transition-state theory on optB88-vdW//r2SCAN+rVV10 gives butanethiol adsorbed on NH/TiN(111) (1 ML, adsorbed at the next-layer N sites) (0.93 nm² surface unit cell, gas-phase pressure of 10 Pa) (remark: not checked against measurements) a log10 θ_mol,eq (fractional, non-reactive) at 250 °C of -7.2.